Calculated properties

Task: estimate the r2SCAN+rVV10 result for ordered In₀.₅Al₀.₅F₃ (No. 12).
Answer: electron effective mass 0.60 electron masses

Task: estimate the r2SCAN+U result for CaMn(SeO₄)₂ (No. 119).
Answer: electron effective mass 0.50 electron masses

Task: estimate the r2SCAN result for K₂TiF₆ (potassium hexafluorotitanate(IV)) (No. 225).
Answer: electron effective mass 23.00 electron masses

Task: estimate the r2SCAN result for LiNbO3-type PbZnO₃.
Answer: electron effective mass 0.19 electron masses

Q: What does r2SCAN+U give for Zn2V3O8 (P63mc)?
A: The electron effective mass is 4.50 electron masses.

Q: What does r2SCAN give for TlPr(SO₄)₂ (No. 148)?
A: The electron effective mass is 3.00 electron masses.

Task: estimate the r2SCAN result for CdHCl (No. 14).
Answer: electron effective mass 0.36 electron masses

Q: What does r2SCAN give for FrPuSbO₆ (No. 12)?
A: The electron effective mass is 1.50 electron masses.

Task: estimate the r2SCAN+rVV10 result for Na₂ZrTeSe₂ (No. 12).
Answer: electron effective mass 1.00 electron masses

Task: estimate the r2SCAN result for BaHf₂O₅ (No. 12).
Answer: electron effective mass 1.20 electron masses

Q: What does r2SCAN+rVV10 give for C₁₂H₈FeMoN₂O₄ (No. 11)?
A: The electron effective mass is 11.00 electron masses.

Task: estimate the r2SCAN result for Th3AsN3 (R-3).
Answer: electron effective mass 0.44 electron masses

Q: What does r2SCAN give for CsCmO2 (P63/mmc)?
A: The electron effective mass is 0.52 electron masses.

Task: estimate the r2SCAN+rVV10 result for C₇H₁₃Cl₂Mo₂NO₆ (No. 2).
Answer: electron effective mass 24.00 electron masses

Q: What does r2SCAN+rVV10 give for CaSeBr (No. 12)?
A: The electron effective mass is 0.41 electron masses.

Q: What does r2SCAN give for CdThV₂O₈ (No. 119)?
A: The electron effective mass is 1.60 electron masses.

Task: estimate the r2SCAN+rVV10 result for Cs₄P₃ (No. 63).
Answer: electron effective mass 5.90 electron masses

Q: What does r2SCAN give for Bi₂ScO₄I (No. 123)?
A: The electron effective mass is 0.24 electron masses.

Task: estimate the r2SCAN+rVV10 result for EuBr₂·6H₂O (No. 150).
Answer: electron effective mass 0.44 electron masses

Q: What does r2SCAN+rVV10 give for MoNF₃ (No. 2)?
A: The electron effective mass is 50.00 electron masses.

Q: What does r2SCAN give for Ba₂PtO₄ (No. 142)?
A: The electron effective mass is 2.20 electron masses.

Q: What does r2SCAN give for Ra₃MgNb₂O₉ (No. 164)?
A: The electron effective mass is 1.20 electron masses.

Q: What does r2SCAN give for Rb₅OsO₆ (No. 12)?
A: The electron effective mass is 3.00 electron masses.

Task: estimate the r2SCAN+U result for MgCrSi4O10 (P4/ncc).
Answer: electron effective mass 0.64 electron masses

Task: estimate the r2SCAN+rVV10 result for Cs₂PtICl₃ (No. 38).
Answer: electron effective mass 0.85 electron masses

Task: estimate the r2SCAN+rVV10 result for AuInSe2 (P42/m).
Answer: electron effective mass 0.72 electron masses

Q: What does r2SCAN give for MnSc2Se4 (Fd-3m)?
A: The electron effective mass is 0.68 electron masses.

Task: estimate the r2SCAN result for Dy(SeO₃)Cl (No. 62).
Answer: electron effective mass 3.80 electron masses

Task: estimate the r2SCAN result for YPuS₃ (No. 62).
Answer: electron effective mass 0.86 electron masses

Task: estimate the r2SCAN result for Ce2TaNbN6 (P21/c).
Answer: electron effective mass 0.51 electron masses

Q: What does r2SCAN+U give for Li₂TlCoO₄ (No. 121)?
A: The electron effective mass is 0.35 electron masses.

Q: What does r2SCAN+rVV10 give for Rb₂Mg₂BiAs (No. 99)?
A: The electron effective mass is 0.14 electron masses.